First-principles data

Al2B3N4P [Imm2] was studied in DFT (PBE), where its distance from B to its farthest first-shell neighbor equals 1.899 Å. monoclinic Ga2AlBAs4 [Pm] (at 3 gigapascals) was studied in DFT (PBE), where its distance from B to its farthest first-shell neighbor equals 2.216 Å and its volumetric strain equals -3.676 %. Within DFT-LDA, orthorhombic CoB [Pnma] ((001) biaxial strain, ε = -0.8%) is found to have a distance from B to its farthest first-shell neighbor of 2.093 Å and a relative change in the (001) interplanar spacing of 0.691 %. orthorhombic AlB7P8 [Pmm2] (at 2 gigapascals) was studied in r²SCAN+D3(BJ), where its distance from B to its farthest first-shell neighbor equals 1.910 Å and its volumetric strain equals -6.497 %. Within rev-vdW-DF2, orthorhombic InB7N8 [Cmm2] is found to have a distance from B to its farthest first-shell neighbor of 1.540 Å. orthorhombic FeNi3B2 [Fmm2] (uniaxial [010] strain of +3%) was studied in DFT (PBEsol) (remark: not the ground state), where its distance from B to its farthest first-shell neighbor equals 2.166 Å and its average lateral strain equals -0.811 %. Within r2SCAN meta-GGA, beta-WB [Cmcm] (uniaxial [001] strain of +0.75%) is found to have a distance from B to its farthest first-shell neighbor of 1.876 Å and an average lateral strain of -0.220 %. Within DFT-LDA, FeB-type TiB is found to have a distance from B to its farthest first-shell neighbor of 1.786 Å.